Simulation summary

- ZrTi2Re8Al in P3m1: LAK (remark: doubtful: it includes the strain energy of another functional's geometry) energy relative to the composition-weighted average of Ti3Re8Al and Zr3Re8Al in their P3m1 forms -2.812 meV per atom